* amorphous In-Ga-Zn-O (In:Ga:Zn = 2:1:3), In atom (neighbours O at 2.15, 2.18, 2.20 and 2.21 Å; H at 1.74 Å; nearest metal Zn at 3.00 Å; 1.74 Å from the defect) at an O vacancy holding two H (charge 0; as two H on metals; the missing O was bonded to 4 In; nearest metals In at 2.2 Å, In at 2.3 Å, In at 2.4 Å, In at 2.8 Å and Zn at 3.0 Å): LAK ΔSCF on r2SCAN geometries (remark: not checked against measurements; a learned potential made the glass) In 3d BE shift vs. mean In BE of the defect-free film -0.01 eV
* normal spinel magnesium aluminium oxide, aluminum-site barium (BaAl), with the pure elements as reservoirs: r2SCAN with HSE06 band edges (remark: not converged with the cell's size; not checked against measurements) defect formation energy with EF halfway between the VBM and CBM 7.19 eV, lowest-formation-energy charge state at midgap -1 e
* amorphous Ga-Zn oxide (Ga:Zn = 2:1), O atom (bonded to 2 Ga and 1 Zn; to 2 Ga and 2 Zn without the defect; 2.50 Å from the defect) at an O vacancy (charge +2; the missing O was bonded to 2 Ga and 1 Zn; nearest metals Ga at 2.0 Å, Ga at 2.3 Å, Zn at 2.5 Å, Ga at 3.1 Å and Ga at 3.4 Å): LAK on r2SCAN geometries (remark: such values missed their lab check; a learned potential made the glass; includes a lasting rearrangement of the glass; the sign means little, as η is near 1) nuclear quadrupole coupling constant C_Q of ¹⁷O 4.08 MHz
* planar-constrained hexagonal h-ZnO with 4.17% of the cations replaced by Mn, stress-free, one quasi-random Zn46Mn2O48 cell: r2SCAN+rVV10 (remark: not checked against measurements; a structure has almost no gap, so the k-mesh may be too coarse) energy referenced to the wurtzite polymorph 103.6 meV per formula unit